Calculated properties

formula; symmetry; system; theory; remark; ¹³C hyperfine A-tensor eigenvalue closest to zero [MHz]; intermediate-magnitude principal value of the ¹³C hyperfine tensor [MHz]; A(¹³C) principal value (largest in magnitude) [MHz]; core-polarization correction to the ¹³C Fermi-contact hyperfine coupling [MHz]
C; Fd-3m, No. 227; N(C)–V(C) pair, charge 0, spin 1/2, about Cs symmetry, nucleus: C with 3 C at 1.49 to 1.51 Å, 2.68 Å from the atom with the most spin; DFT-HSE06; may be spin-contaminated; -122; -122; -283; 62.2
4H-SiC; -; Pd(Si), 4H polytype, charge +1, spin 1/2, on the hexagonal site of Si, about C3v symmetry, nucleus: C with 3 Si at 1.86 Å and 1 Pd at 2.09 Å, with the most spin; DFT-HSE06; -; 23.1; 23.1; 124; -38.7